DFT results

rev-vdW-DF2//r²SCAN+rVV10 run on hydroxylated SiO2(101) in the α-cristobalite phase with 4.9 single (Q³) silanol sites per nm², butanethiol adsorbed, 1.63 nm² cell (remark: not checked against measurements) finished: E_ads of the molecule (negative = bound) = -0.65 eV